First-principles data

Formula; Symmetry; Case; Method; Remark; Result
Ga5N2PSbAs; No. 8; -; optB86b-vdW; -; D(E) averaged from about 0.2 eV below to about 0.2 eV above E_F 0.109 states/eV per atom
SrAl2Y; No. 225; -; PBEsol; -; "D(E) averaged from about 0.2 eV below to about 0.2 eV above E_F 0.616 states/eV per atom; mean magnitude of the group velocity on the Fermi surface 4.984 10⁵ m/s; G_VRH 30.45 GPa; Hill Young's modulus E_H 75.53 GPa; single-crystal elastic constant C11 65.27 GPa; single-crystal elastic constant C12 40.04 GPa"
Pt2NiGa; No. 123; +6.75% [001]/[100] shear strain; PBEsol; -; "D(E) averaged from about 0.2 eV below to about 0.2 eV above E_F 0.906 states/eV per atom; mean magnitude of the group velocity on the Fermi surface 2.781 10⁵ m/s; maximum spin magnetic moment on a single atom 0.000 μ_B; E(ε) − E(0) 19.98 meV per atom; σ_shear 6.844 GPa"
GaAlNSb; Pmn21; -; r2SCAN; doubtful: it relaxed to a cell whose proportions differ from the given one's by over 8%; D(E) averaged from about 0.2 eV below to about 0.2 eV above E_F 0.265 states/eV per atom
BaMgAl3; No. 119; +2% [100] uniaxial strain, lateral dimensions fixed; PBEsol; -; "D(E) averaged from about 0.2 eV below to about 0.2 eV above E_F 0.369 states/eV per atom; E(ε) − E(0) 2.539 meV per atom; uniaxial stress σ (positive in tension) 1.634 GPa"
YPt2Al; No. 194; -; vdW-DF; -; D(E) averaged from about 0.2 eV below to about 0.2 eV above E_F 0.494 states/eV per atom
MgGa; No. 187; -; WC; -; "D(E) averaged from about 0.2 eV below to about 0.2 eV above E_F 0.371 states/eV per atom; mean magnitude of the group velocity on the Fermi surface 12.28 10⁵ m/s; free-carrier plasma energy averaged over all directions 9.464 eV; intraband plasma energy for polarisation parallel to the basal plane 9.783 eV; c-axis Drude plasma frequency 8.789 eV; mean ρ_0 × λ over crystal directions 7.575 10⁻¹⁶ Ω m²"
Ir2Cu2Ni; R-3m; -; r²SCAN+rVV10; -; "D(E) averaged from about 0.2 eV below to about 0.2 eV above E_F 0.839 states/eV per atom; spin polarization near E_F -19.81 %; maximum spin magnetic moment on a single atom 0.555 μ_B"